formula & symmetry & case & theory & effective mass of electrons [m_e] \\
\hline
diopside (CaMgSi2O6) & C2/c & +2% biaxial strain in the (001) plane & DFT (PBEsol) & 0.43 \\